{"compound": "orthorhombic CaNiIn₄(110)", "space_group": "Cmcm, #63", "system": "slab thickness = 4.2 Å", "method": "DFT (PBEsol)", "remark": "doubtful", "electronic density of states near the Fermi level (within about 0.2 eV) [states/eV per atom]": 0.744}
{"compound": "tetragonal BaCuAlSi₂", "space_group": "I-4m2, #119", "method": "hybrid DFT (HSE06)", "electronic density of states near the Fermi level (within about 0.2 eV) [states/eV per atom]": 0.167}
{"compound": "tetragonal Ag₂Al", "space_group": "P4/nmm, #129", "method": "OFR2", "remark": "doubtful", "electronic density of states near the Fermi level (within about 0.2 eV) [states/eV per atom]": 0.303}
{"compound": "tetragonal FeIr₂Rh(100)", "space_group": "I4/mmm, #139", "system": "slab thickness = 7.6 Å", "method": "HSE03", "electronic density of states near the Fermi level (within about 0.2 eV) [states/eV per atom]": 0.671, "spin polarization P close to the Fermi level [%]": -15.40, "largest on-site spin moment [μB]": 3.624}
{"compound": "hexagonal Hf₆Sb₂As", "space_group": "P-62m, #189", "method": "vdW-DF", "electronic density of states near the Fermi level (within about 0.2 eV) [states/eV per atom]": 0.818}
{"compound": "L10 PtHg", "method": "r2SCAN+rVV10", "electronic density of states near the Fermi level (within about 0.2 eV) [states/eV per atom]": 0.248, "Fermi velocity averaged over the Fermi surface [10⁵ m/s]": 11.21}
{"compound": "AuCu₂In₄", "system": "thin (100)-oriented layer, about 11 Å thick, orientation given in the ordered crystal's axes, with cadmium in place of the outermost indium", "method": "hybrid DFT (HSE06)", "electronic density of states near the Fermi level (within about 0.2 eV) [states/eV per atom]": 0.348}
{"compound": "tetragonal Co₃CuAl₂(110)", "space_group": "P4mm, #99", "system": "slab thickness = 3.9 Å", "method": "r2SCAN+rVV10", "electronic density of states near the Fermi level (within about 0.2 eV) [states/eV per atom]": 0.491, "largest on-site spin moment [μB]": 1.797}
{"compound": "HfZrAg", "space_group": "I4mm", "method": "DFT (r2SCAN)", "electronic density of states near the Fermi level (within about 0.2 eV) [states/eV per atom]": 0.434, "Fermi velocity averaged over the Fermi surface [10⁵ m/s]": 4.595}
{"compound": "tetragonal ZrMoN(100)", "space_group": "P4/nmm, #129", "system": "slab thickness = 4.8 Å", "method": "DFT-LDA", "electronic density of states near the Fermi level (within about 0.2 eV) [states/eV per atom]": 1.030}
{"compound": "tetragonal Ti₄Nb₄Rh(100)", "space_group": "I4/mmm, #139", "system": "slab thickness = 9.6 Å", "method": "HISS", "electronic density of states near the Fermi level (within about 0.2 eV) [states/eV per atom]": 0.673}
{"compound": "trigonal ScAl₂Si₂(0001)", "space_group": "P-3m1, #164", "system": "slab thickness = 12.3 Å", "method": "DFT (r2SCAN)", "remark": "doubtful", "electronic density of states near the Fermi level (within about 0.2 eV) [states/eV per atom]": 0.416}
{"compound": "trigonal TaNbW₄(11-20)", "space_group": "P-3m1, #164", "system": "slab thickness = 6.8 Å", "method": "hybrid DFT (HSE06)", "electronic density of states near the Fermi level (within about 0.2 eV) [states/eV per atom]": 0.615}
{"compound": "trigonal CoAg₃Cu₂(11-20)", "space_group": "P3m1, #156", "system": "slab thickness = 6.8 Å", "method": "DFT (r2SCAN)", "electronic density of states near the Fermi level (within about 0.2 eV) [states/eV per atom]": 0.379, "largest on-site spin moment [μB]": 2.070}
{"compound": "MgGa2", "space_group": "I4/mmm", "system": "(110) surface, 8.6 Å film", "method": "DFT (PBEsol)", "electronic density of states near the Fermi level (within about 0.2 eV) [states/eV per atom]": 0.390}
{"compound": "tetragonal Ru₄PdSi₅(110)", "space_group": "P4/mmm, #123", "system": "slab thickness = 8.3 Å", "method": "DFT-LDA", "electronic density of states near the Fermi level (within about 0.2 eV) [states/eV per atom]": 0.427}